Relaxed structures from a DFT study of IrCp(CO)2 adsorbed on Ir(111) precovered with 5.6 NH per nm²

They can include metastable forms and reference structures, such as a clean host or a free molecule. Learned potentials proposed many of the starting structures, and made any amorphous part.

A slab (C7H14Ir151N9O2), relaxed in rev-vdW-DF2 with the first 100 atoms held:
183
Lattice="13.643 0 0 -6.8215 11.8152 0 0 0 32.5" pbc="T T F"
Ir 1.364 0.788 6
Ir 4.093 0.788 6
Ir 6.822 0.788 6
Ir 9.55 0.788 6
Ir 12.279 0.788 6
Ir 0 3.151 6
Ir 2.729 3.151 6
Ir 5.457 3.151 6
Ir 8.186 3.151 6
Ir 10.914 3.151 6
Ir -1.364 5.514 6
Ir 1.364 5.514 6
Ir 4.093 5.514 6
Ir 6.822 5.514 6
Ir 9.55 5.514 6
Ir -2.729 7.877 6
Ir 0 7.877 6
Ir 2.729 7.877 6
Ir 5.457 7.877 6
Ir 8.186 7.877 6
Ir -4.093 10.24 6
Ir -1.364 10.24 6
Ir 1.364 10.24 6
Ir 4.093 10.24 6
Ir 6.822 10.24 6
Ir 0 0 8.228
Ir 2.729 0 8.228
Ir 5.457 0 8.228
Ir 8.186 0 8.228
Ir 10.914 0 8.228
Ir -1.364 2.363 8.228
Ir 1.364 2.363 8.228
Ir 4.093 2.363 8.228
Ir 6.822 2.363 8.228
Ir 9.55 2.363 8.228
Ir -2.729 4.726 8.228
Ir 0 4.726 8.228
Ir 2.729 4.726 8.228
Ir 5.457 4.726 8.228
Ir 8.186 4.726 8.228
Ir -4.093 7.089 8.228
Ir -1.364 7.089 8.228
Ir 1.364 7.089 8.228
Ir 4.093 7.089 8.228
Ir 6.822 7.089 8.228
Ir -5.457 9.452 8.228
Ir -2.729 9.452 8.228
Ir 0 9.452 8.228
Ir 2.729 9.452 8.228
Ir 5.457 9.452 8.228
Ir 0 1.575 10.456
Ir 2.729 1.575 10.456
Ir 5.457 1.575 10.456
Ir 8.186 1.575 10.456
Ir 10.914 1.575 10.456
Ir -1.364 3.938 10.456
Ir 1.364 3.938 10.456
Ir 4.093 3.938 10.456
Ir 6.822 3.938 10.456
Ir 9.55 3.938 10.456
Ir -2.729 6.301 10.456
Ir 0 6.301 10.456
Ir 2.729 6.301 10.456
Ir 5.457 6.301 10.456
Ir 8.186 6.301 10.456
Ir -4.093 8.664 10.456
Ir -1.364 8.664 10.456
Ir 1.364 8.664 10.456
Ir 4.093 8.664 10.456
Ir 6.822 8.664 10.456
Ir -5.457 11.028 10.456
Ir -2.729 11.028 10.456
Ir 0 11.028 10.456
Ir 2.729 11.028 10.456
Ir 5.457 11.028 10.456
Ir 1.364 0.788 12.684
Ir 4.093 0.788 12.684
Ir 6.822 0.788 12.684
Ir 9.55 0.788 12.684
Ir 12.279 0.788 12.684
Ir 0 3.151 12.684
Ir 2.729 3.151 12.684
Ir 5.457 3.151 12.684
Ir 8.186 3.151 12.684
Ir 10.914 3.151 12.684
Ir -1.364 5.514 12.684
Ir 1.364 5.514 12.684
Ir 4.093 5.514 12.684
Ir 6.822 5.514 12.684
Ir 9.55 5.514 12.684
Ir -2.729 7.877 12.684
Ir 0 7.877 12.684
Ir 2.729 7.877 12.684
Ir 5.457 7.877 12.684
Ir 8.186 7.877 12.684
Ir -4.093 10.24 12.684
Ir -1.364 10.24 12.684
Ir 1.364 10.24 12.684
Ir 4.093 10.24 12.684
Ir 6.822 10.24 12.684
Ir 13.639 0.001 14.846
Ir 2.734 0.001 14.918
Ir 8.186 0.009 14.894
Ir 1.367 2.361 14.927
Ir 4.092 2.372 14.892
Ir 6.814 2.362 14.923
Ir 9.548 2.367 14.872
Ir 12.28 2.355 14.931
Ir -0.002 4.728 14.858
Ir 2.725 4.736 14.925
Ir 5.454 4.725 14.853
Ir 8.183 4.718 14.926
Ir 10.916 4.718 14.913
Ir -4.092 7.096 14.889
Ir -1.368 7.084 14.926
Ir 1.354 7.095 14.919
Ir 4.103 7.087 14.896
Ir 6.828 7.073 14.901
Ir -0.002 9.438 14.928
Ir -5.455 9.453 14.907
Ir -2.725 9.457 14.878
Ir 2.733 9.455 14.884
Ir 5.459 9.453 14.916
Ir -1.359 11.807 14.918
Ir 4.088 11.813 14.928
Ir 0.001 1.571 17.127
Ir 8.151 1.604 17.133
Ir 10.896 1.575 17.122
Ir -1.316 3.912 17.129
Ir 6.77 3.911 17.127
Ir -2.732 6.294 17.139
Ir 2.732 6.312 17.118
Ir -1.378 8.626 17.14
Ir 6.825 8.615 17.066
Ir -4.134 8.7 17.15
Ir -5.494 11.001 17.126
Ir 0.045 11.035 17.121
Ir 5.402 10.999 17.149
Ir 5.5 1.538 17.162
Ir 2.743 1.607 17.156
Ir 1.419 3.909 17.158
Ir 9.552 3.939 17.232
Ir 4.06 3.976 17.158
Ir -0.035 6.31 17.151
Ir 5.5 6.311 17.151
Ir 8.19 6.34 17.16
Ir 4.159 8.655 17.168
Ir -2.738 11.022 17.214
Ir 2.758 11.029 17.163
Ir 1.319 8.634 17.305
N 4.096 0.838 18.434
N 9.537 2.29 18.433
N 0.04 4.719 18.392
N 5.45 4.735 18.408
N 9.545 5.577 18.437
N 2.812 7.829 18.432
N -2.727 9.383 18.426
N 1.369 10.319 18.447
N 6.794 11.803 18.36
H 0.053 4.685 19.416
H 5.448 4.735 19.432
H 6.799 11.786 19.401
H 4.085 0.812 19.458
H 9.537 2.271 19.457
H 9.548 5.586 19.461
H 2.83 7.806 19.457
H -2.743 9.396 19.451
H 1.34 10.336 19.471
H 6.051 8.888 20.01
H 4.259 10.873 20.065
C 5.709 9.403 20.909
C 4.756 10.452 20.94
O -3.907 11.117 21.183
C -5.049 11.189 21.39
Ir 6.776 11.287 21.719
C 0.082 1.32 21.767
O 0.145 2.479 21.791
C 6.155 9.167 22.263
C 4.629 10.882 22.311
H 6.881 8.417 22.564
H 3.973 11.673 22.667
C 5.449 10.046 23.138
H 5.543 10.098 24.218

A slab (C7H14Ir151N9O2), relaxed in rev-vdW-DF2 with the first 100 atoms held:
183
Lattice="13.643 0 0 -6.8215 11.8152 0 0 0 32.5" pbc="T T F"
Ir 1.364 0.788 6
Ir 4.093 0.788 6
Ir 6.821 0.788 6
Ir 9.55 0.788 6
Ir 12.279 0.788 6
Ir 0 3.151 6
Ir 2.729 3.151 6
Ir 5.457 3.151 6
Ir 8.186 3.151 6
Ir 10.914 3.151 6
Ir -1.364 5.514 6
Ir 1.364 5.514 6
Ir 4.093 5.514 6
Ir 6.822 5.514 6
Ir 9.55 5.514 6
Ir -2.729 7.877 6
Ir 0 7.877 6
Ir 2.729 7.877 6
Ir 5.457 7.877 6
Ir 8.186 7.877 6
Ir -4.093 10.24 6
Ir -1.364 10.24 6
Ir 1.364 10.24 6
Ir 4.093 10.24 6
Ir 6.822 10.24 6
Ir 0 0 8.228
Ir 2.729 0 8.228
Ir 5.457 0 8.228
Ir 8.186 0 8.228
Ir 10.914 0 8.228
Ir -1.364 2.363 8.228
Ir 1.364 2.363 8.228
Ir 4.093 2.363 8.228
Ir 6.822 2.363 8.228
Ir 9.55 2.363 8.228
Ir -2.729 4.726 8.228
Ir 0 4.726 8.228
Ir 2.729 4.726 8.228
Ir 5.457 4.726 8.228
Ir 8.186 4.726 8.228
Ir -4.093 7.089 8.228
Ir -1.364 7.089 8.228
Ir 1.364 7.089 8.228
Ir 4.093 7.089 8.228
Ir 6.821 7.089 8.228
Ir -5.457 9.452 8.228
Ir -2.729 9.452 8.228
Ir 0 9.452 8.228
Ir 2.729 9.452 8.228
Ir 5.457 9.452 8.228
Ir 0 1.575 10.456
Ir 2.729 1.575 10.456
Ir 5.457 1.575 10.456
Ir 8.186 1.575 10.456
Ir 10.914 1.575 10.456
Ir -1.364 3.938 10.456
Ir 1.364 3.938 10.456
Ir 4.093 3.938 10.456
Ir 6.822 3.938 10.456
Ir 9.55 3.938 10.456
Ir -2.729 6.301 10.456
Ir 0 6.301 10.456
Ir 2.729 6.301 10.456
Ir 5.457 6.301 10.456
Ir 8.186 6.301 10.456
Ir -4.093 8.665 10.456
Ir -1.364 8.665 10.456
Ir 1.364 8.665 10.456
Ir 4.093 8.665 10.456
Ir 6.821 8.665 10.456
Ir -5.457 11.027 10.456
Ir -2.729 11.027 10.456
Ir 0 11.027 10.456
Ir 2.729 11.027 10.456
Ir 5.457 11.027 10.456
Ir 1.364 0.788 12.684
Ir 4.093 0.788 12.684
Ir 6.821 0.788 12.684
Ir 9.55 0.788 12.684
Ir 12.279 0.788 12.684
Ir 0 3.151 12.684
Ir 2.729 3.151 12.684
Ir 5.457 3.151 12.684
Ir 8.186 3.151 12.684
Ir 10.914 3.151 12.684
Ir -1.364 5.514 12.684
Ir 1.364 5.514 12.684
Ir 4.093 5.514 12.684
Ir 6.822 5.514 12.684
Ir 9.55 5.514 12.684
Ir -2.729 7.877 12.684
Ir 0 7.877 12.684
Ir 2.729 7.877 12.684
Ir 5.457 7.877 12.684
Ir 8.186 7.877 12.684
Ir -4.093 10.24 12.684
Ir -1.364 10.24 12.684
Ir 1.364 10.24 12.684
Ir 4.093 10.24 12.684
Ir 6.822 10.24 12.684
Ir 13.639 0 14.847
Ir 8.187 0.008 14.894
Ir -1.361 2.355 14.933
Ir 1.365 2.36 14.931
Ir 4.091 2.372 14.892
Ir 6.814 2.36 14.92
Ir 9.549 2.367 14.871
Ir -0.001 4.727 14.857
Ir 2.726 4.734 14.925
Ir 5.453 4.725 14.852
Ir 8.184 4.718 14.923
Ir 10.916 4.717 14.914
Ir -4.092 7.096 14.888
Ir -1.369 7.083 14.925
Ir 1.355 7.095 14.918
Ir 4.101 7.087 14.895
Ir 6.828 7.075 14.9
Ir -0.002 9.439 14.925
Ir -5.454 9.455 14.911
Ir -2.726 9.458 14.878
Ir 2.733 9.455 14.884
Ir 5.459 9.455 14.916
Ir -4.088 11.814 14.922
Ir -1.359 11.806 14.919
Ir 4.092 11.813 14.929
Ir -0.002 1.559 17.132
Ir 8.15 1.603 17.131
Ir 10.895 1.575 17.119
Ir -1.316 3.912 17.129
Ir 6.772 3.91 17.123
Ir -2.732 6.293 17.143
Ir -0.035 6.311 17.146
Ir 2.73 6.311 17.12
Ir 5.5 6.311 17.146
Ir -1.376 8.624 17.135
Ir 6.823 8.615 17.064
Ir -4.133 8.697 17.144
Ir -5.502 11.003 17.132
Ir 0.044 11.035 17.124
Ir 5.499 1.54 17.157
Ir 2.74 1.607 17.154
Ir 1.42 3.91 17.158
Ir 9.551 3.939 17.233
Ir 4.06 3.977 17.163
Ir 8.19 6.339 17.152
Ir 4.16 8.653 17.17
Ir -2.737 11.02 17.221
Ir 2.758 11.027 17.158
Ir 5.402 10.999 17.159
Ir 1.32 8.635 17.3
N 4.097 0.842 18.433
N 9.535 2.288 18.43
N 0.04 4.724 18.389
N 5.458 4.738 18.403
N 9.536 5.577 18.436
N 2.809 7.83 18.425
N -2.727 9.374 18.426
N 1.374 10.318 18.444
N 6.789 11.796 18.394
H 0.055 4.713 19.413
H 5.492 4.758 19.426
H 2.828 7.833 19.449
H 6.78 11.794 19.418
H 4.102 0.848 19.457
H 9.531 2.262 19.454
H 9.511 5.589 19.46
H -2.735 9.356 19.45
H 1.375 10.33 19.468
O 6.716 5.898 21.197
O 3.3 8.428 21.538
C 6.248 6.563 22.025
C 4.171 8.1 22.234
Ir 5.532 7.604 23.378
H 7.259 9.808 24.532
H 8.137 7.261 24.81
C 6.669 8.957 24.857
C 7.125 7.611 24.998
C 5.278 8.959 25.18
H 4.623 9.826 25.159
C 6.037 6.801 25.488
C 4.898 7.634 25.601
H 6.081 5.739 25.71
H 3.907 7.327 25.925

A slab (H9Ir150N9), relaxed in rev-vdW-DF2 with the first 100 atoms held:
168
Lattice="13.643 0 0 -6.8215 11.8152 0 0 0 32.5" pbc="T T F"
Ir 1.364 0.788 6
Ir 4.093 0.788 6
Ir 6.821 0.788 6
Ir 9.55 0.788 6
Ir 12.279 0.788 6
Ir 0 3.151 6
Ir 2.729 3.151 6
Ir 5.457 3.151 6
Ir 8.186 3.151 6
Ir 10.914 3.151 6
Ir -1.364 5.514 6
Ir 1.364 5.514 6
Ir 4.093 5.514 6
Ir 6.822 5.514 6
Ir 9.55 5.514 6
Ir -2.729 7.877 6
Ir 0 7.877 6
Ir 2.729 7.877 6
Ir 5.457 7.877 6
Ir 8.186 7.877 6
Ir -4.093 10.24 6
Ir -1.364 10.24 6
Ir 1.364 10.24 6
Ir 4.093 10.24 6
Ir 6.822 10.24 6
Ir 0 0 8.228
Ir 2.729 0 8.228
Ir 5.457 0 8.228
Ir 8.186 0 8.228
Ir 10.914 0 8.228
Ir -1.364 2.363 8.228
Ir 1.364 2.363 8.228
Ir 4.093 2.363 8.228
Ir 6.822 2.363 8.228
Ir 9.55 2.363 8.228
Ir -2.729 4.726 8.228
Ir 0 4.726 8.228
Ir 2.729 4.726 8.228
Ir 5.457 4.726 8.228
Ir 8.186 4.726 8.228
Ir -4.093 7.089 8.228
Ir -1.364 7.089 8.228
Ir 1.364 7.089 8.228
Ir 4.093 7.089 8.228
Ir 6.821 7.089 8.228
Ir -5.457 9.452 8.228
Ir -2.729 9.452 8.228
Ir 0 9.452 8.228
Ir 2.729 9.452 8.228
Ir 5.457 9.452 8.228
Ir 0 1.575 10.456
Ir 2.729 1.575 10.456
Ir 5.457 1.575 10.456
Ir 8.186 1.575 10.456
Ir 10.914 1.575 10.456
Ir -1.364 3.938 10.456
Ir 1.364 3.938 10.456
Ir 4.093 3.938 10.456
Ir 6.822 3.938 10.456
Ir 9.55 3.938 10.456
Ir -2.729 6.301 10.456
Ir 0 6.301 10.456
Ir 2.729 6.301 10.456
Ir 5.457 6.301 10.456
Ir 8.186 6.301 10.456
Ir -4.093 8.665 10.456
Ir -1.364 8.665 10.456
Ir 1.364 8.665 10.456
Ir 4.093 8.665 10.456
Ir 6.821 8.665 10.456
Ir -5.457 11.027 10.456
Ir -2.729 11.027 10.456
Ir 0 11.027 10.456
Ir 2.729 11.027 10.456
Ir 5.457 11.027 10.456
Ir 1.364 0.788 12.684
Ir 4.093 0.788 12.684
Ir 6.821 0.788 12.684
Ir 9.55 0.788 12.684
Ir 12.279 0.788 12.684
Ir 0 3.151 12.684
Ir 2.729 3.151 12.684
Ir 5.457 3.151 12.684
Ir 8.186 3.151 12.684
Ir 10.914 3.151 12.684
Ir -1.364 5.514 12.684
Ir 1.364 5.514 12.684
Ir 4.093 5.514 12.684
Ir 6.822 5.514 12.684
Ir 9.55 5.514 12.684
Ir -2.729 7.877 12.684
Ir 0 7.877 12.684
Ir 2.729 7.877 12.684
Ir 5.457 7.877 12.684
Ir 8.186 7.877 12.684
Ir -4.093 10.24 12.684
Ir -1.364 10.24 12.684
Ir 1.364 10.24 12.684
Ir 4.093 10.24 12.684
Ir 6.822 10.24 12.684
Ir 8.196 0.005 14.917
Ir 10.905 0.007 14.918
Ir -1.363 2.365 14.924
Ir 1.371 2.369 14.913
Ir 4.081 2.355 14.899
Ir 6.816 2.36 14.906
Ir 9.548 2.36 14.886
Ir -0.01 4.723 14.88
Ir 2.722 4.73 14.9
Ir 5.46 4.721 14.901
Ir 8.195 4.726 14.924
Ir 10.913 4.72 14.942
Ir -1.36 7.085 14.902
Ir 1.359 7.096 14.905
Ir 4.096 7.104 14.889
Ir 6.828 7.091 14.887
Ir 9.549 7.084 14.882
Ir -5.442 9.458 14.918
Ir -2.739 9.456 14.921
Ir -0.007 9.45 14.905
Ir 2.725 9.454 14.887
Ir 5.463 9.452 14.9
Ir -4.092 11.808 14.888
Ir -1.358 11.812 14.91
Ir 6.815 11.81 14.902
Ir 0.016 1.557 17.104
Ir 5.439 1.593 17.114
Ir 8.139 1.585 17.149
Ir 10.94 1.581 17.147
Ir 1.408 3.973 17.138
Ir 4.094 3.987 17.078
Ir 6.772 3.979 17.131
Ir -2.739 6.331 17.137
Ir 0.041 6.333 17.127
Ir 5.412 6.293 17.062
Ir 2.761 6.363 17.057
Ir -1.382 8.675 17.116
Ir 6.833 8.679 17.116
Ir -5.492 11.032 17.15
Ir 0.02 11.039 17.11
Ir 5.434 11.03 17.103
Ir -1.343 3.977 17.205
Ir 8.143 6.31 17.153
Ir 1.329 8.623 17.171
Ir 4.135 8.617 17.166
Ir -2.686 11.03 17.156
Ir 2.73 1.657 17.301
Ir 9.53 4.033 17.293
Ir -4.097 8.773 17.31
Ir 2.728 11.12 17.298
N 1.287 0.771 18.443
N 4.171 0.777 18.438
N 10.94 3.124 18.439
N 8.076 3.156 18.422
N 0.085 4.787 18.419
N -2.665 7.871 18.442
N 8.102 7.866 18.438
N 1.293 10.205 18.423
N 4.164 10.199 18.419
H 8.037 3.151 19.445
H 0.11 4.806 19.443
H 1.26 10.204 19.446
H 4.212 10.192 19.442
H 1.261 0.769 19.467
H 4.208 0.781 19.461
H 10.963 3.108 19.463
H -2.622 7.873 19.465
H 8.055 7.865 19.461
